Simulation summary

compound	space group	system	method	remark	result
InAl3As4	P-43m	Zr on In's site, an ordered alloy	DD-RSH-CAM	a lower state may be missing; this method missed its lab check on levels	zero-phonon line for hole capture in charge state 0 1.45 eV; E_rel (h⁺ capture at q = 0) 0.12 eV; emission peak energy for radiative hole capture in charge state 0 1.34 eV; emission linewidth at 300 K for hole capture by the 0 charge state 0.18 eV
alpha-tellurium(IV) oxide	P4_12_12, no. 92	Ir_Te center	HSE06	-	ZPL of the conduction-band-to-defect transition (initial charge state 0) 2.52 eV; Franck-Condon shift d_FC for capture of an electron by a center of charge 0 1.01 eV; mean phonon energy E_ph for capture of an electron by the 0 charge state 68 meV; lower bound on the Huang–Rhys factor S for electron capture in charge state 0 14.8; classical ΔE_b for nonradiative electron capture at charge 0 0.56 eV; luminescence band maximum for radiative capture of an electron by the defect with charge 0 1.50 eV
hafnon (hafnium(IV) silicate)	-	K_Hf center	r²SCAN with HSE06 band edges + a polaron self-interaction correction	-	ZPL of the conduction-band-to-defect transition (initial charge state -2) 5.30 eV; Franck-Condon shift d_FC for capture of an electron by a center of charge -2 1.33 eV; mean phonon energy E_ph for capture of an electron by the -2 charge state 73 meV; lower bound on the Huang–Rhys factor S for electron capture in charge state -2 18.2; classical ΔE_b for nonradiative electron capture at charge -2 2.97 eV; free-to-bound emission linewidth at 300 K (electron capture in charge state -2) 0.78 eV
YAG (Y3Al5O12)	Ia-3d	vanadium (V, which isn't a vacancy) on Al's site, on the 16a site with 6 O neighbours at a mean 1.92 Å	r²SCAN with HSE06 band edges	this method missed its lab check on levels	zero-phonon line for hole capture in charge state 0 3.19 eV; E_rel (h⁺ capture at q = 0) 1.03 eV; average phonon energy for hole capture in charge state 0 79 meV; lower bound on the HR factor for hole capture at charge 0 13.1; classical barrier ΔE_b for non-radiative hole capture in the 0 charge state 1.13 eV; emission linewidth at 300 K for hole capture by the 0 charge state 0.70 eV
Al7BN8	Cm, no. 8	Ir_Al center, chemically ordered alloy, 4b site, 4 N neighbors, mean bond length 1.90 Å	DD-RSH-CAM	-	zero-phonon line for hole capture in charge state -1 3.23 eV; E_rel (h⁺ capture at q = -1) 0.90 eV; average phonon energy for hole capture in charge state -1 71 meV; classical barrier ΔE_b for non-radiative hole capture in the -1 charge state 1.50 eV; emission peak energy for radiative hole capture in charge state -1 2.33 eV; emission linewidth at 300 K for hole capture by the -1 charge state 0.64 eV
rhombohedral perovskite lanthanum aluminium oxide	-	Er_Al center	HSE06	-	ZPL of the conduction-band-to-defect transition (initial charge state +1) 5.16 eV; Franck-Condon shift d_FC for capture of an electron by a center of charge +1 1.28 eV; mean phonon energy E_ph for capture of an electron by the +1 charge state 62 meV; lower bound on the Huang–Rhys factor S for electron capture in charge state +1 20.8; classical ΔE_b for nonradiative electron capture at charge +1 2.96 eV; luminescence band maximum for radiative capture of an electron by the defect with charge +1 3.89 eV
silicon carbodiimide nitride	Aea2, no. 41	Cu_Si center	HSE06	this method missed its lab check on levels	ZPL of the conduction-band-to-defect transition (initial charge state -1) 3.71 eV; Franck-Condon shift d_FC for capture of an electron by a center of charge -1 0.74 eV; mean phonon energy E_ph for capture of an electron by the -1 charge state 113 meV; classical ΔE_b for nonradiative electron capture at charge -1 2.96 eV; luminescence band maximum for radiative capture of an electron by the defect with charge -1 2.97 eV; free-to-bound emission linewidth at 300 K (electron capture in charge state -1) 0.69 eV
stibnite diantimony trisulfide	Pnma, no. 62	Ti_i center	r²SCAN+rVV10 with HSE06 band edges	a lower state may be missing	zero-phonon line for hole capture in charge state +3 0.99 eV; E_rel (h⁺ capture at q = +3) 0.39 eV; average phonon energy for hole capture in charge state +3 30 meV; lower bound on the HR factor for hole capture at charge +3 13.1; classical barrier ΔE_b for non-radiative hole capture in the +3 charge state 0.23 eV; emission linewidth at 300 K for hole capture by the +3 charge state 0.35 eV
ordered Ga0.125Al0.875N	Cm, no. 8	Pt_Ga center, ordered phase of the alloy	DD-RSH-CAM	-	zero-phonon line for hole capture in charge state -1 3.35 eV; E_rel (h⁺ capture at q = -1) 0.59 eV; average phonon energy for hole capture in charge state -1 76 meV; lower bound on the HR factor for hole capture at charge -1 7.8; classical barrier ΔE_b for non-radiative hole capture in the -1 charge state 3.21 eV; emission peak energy for radiative hole capture in charge state -1 2.76 eV
Ta3N5	Cmcm	Cd on Ta's site, on the 8f site with 6 N neighbours at a mean 2.09 Å	DD-RSH-CAM	-	zero-phonon line for hole capture in charge state 0 1.25 eV; E_rel (h⁺ capture at q = 0) 0.87 eV; average phonon energy for hole capture in charge state 0 97 meV; classical barrier ΔE_b for non-radiative hole capture in the 0 charge state 0.04 eV
zinc-blende Ge0.5Si0.5	-	Na_Ge center	r²SCAN with HSE06 band edges	not converged with the cell's size; a charge may not be stable	zero-phonon line for hole capture in charge state -1 0.58 eV; E_rel (h⁺ capture at q = -1) 0.16 eV; classical barrier ΔE_b for non-radiative hole capture in the -1 charge state 0.27 eV
ordered In0.25Al0.75P	P-43m, no. 215	B_i center, ordered phase of the alloy	DD-RSH-CAM	a lower state may be missing; a charge may not be stable; this method missed its lab check on levels	zero-phonon line for hole capture in charge state 0 1.82 eV; E_rel (h⁺ capture at q = 0) 0.15 eV; average phonon energy for hole capture in charge state 0 55 meV; lower bound on the HR factor for hole capture at charge 0 2.7; classical barrier ΔE_b for non-radiative hole capture in the 0 charge state 4.81 eV; emission peak energy for radiative hole capture in charge state 0 1.67 eV
α-diarsenic tritelluride	-	Nb_As center, 4i Wyckoff site, 6 Te neighbours, mean distance 2.87 Å	HSE06	a charge may not be stable; this method missed its lab check on levels	ZPL of the conduction-band-to-defect transition (initial charge state +2) 0.51 eV; Franck-Condon shift d_FC for capture of an electron by a center of charge +2 0.30 eV; classical ΔE_b for nonradiative electron capture at charge +2 0.03 eV
Mg3CdTe4	P-43m	Cr on Mg's site, an ordered alloy	r²SCAN+rVV10 with HSE06 band edges	this method missed its lab check on levels	zero-phonon line for hole capture in charge state -1 1.88 eV; E_rel (h⁺ capture at q = -1) 0.21 eV; average phonon energy for hole capture in charge state -1 22 meV; lower bound on the HR factor for hole capture at charge -1 9.6; classical barrier ΔE_b for non-radiative hole capture in the -1 charge state 3.31 eV; emission linewidth at 300 K for hole capture by the -1 charge state 0.25 eV
ordered Ga0.875Al0.125As	F-43m, no. 216	Ru_Ga center, alloy with ordered site occupancy, 4a crystallographic site with 4 adjacent arsenic atoms, 2.46 Å away on average	DD-RSH-CAM	-	ZPL of the conduction-band-to-defect transition (initial charge state +1) 1.02 eV
ordered ZnSe0.25S0.75	P-43m, no. 215	Ru_i center, ordered phase of the alloy	r²SCAN with HSE06 band edges	a lower state may be missing	ZPL of the conduction-band-to-defect transition (initial charge state +2) 1.77 eV; Franck-Condon shift d_FC for capture of an electron by a center of charge +2 0.48 eV; mean phonon energy E_ph for capture of an electron by the +2 charge state 21 meV; lower bound on the Huang–Rhys factor S for electron capture in charge state +2 23.0; classical ΔE_b for nonradiative electron capture at charge +2 0.88 eV; free-to-bound emission linewidth at 300 K (electron capture in charge state +2) 0.38 eV